Simulation summary

When the initial uptake of HfCl4 after the inhibitor acetic acid (100 Pa; a full layer wherever it stays) on bare Cu(111) vs. AlN(0001) with every outermost Al atom capped, NH2:NH3 = 3:1 (precursor gas at 10 Pa) is calculated with transition-state theory on optB88-vdW//r2SCAN+rVV10 (no better than guessing on published processes) (remark: r2SCAN+rVV10 missed its lab check on sticking probabilities; first steps on ideal surfaces, not a film's selectivity; the limits are for a further step that takes 1 s or no time; this approach missed its lab check on selectivity; uptake on Cu(111) is rough), the lower limit of the common logarithm of the Cu(111)-to-AlN uptake-rate ratio at 350 °C is -0.7 and the log10(uptake rate on Cu(111) / uptake rate on AlN) at 350 °C, upper limit is 0.9.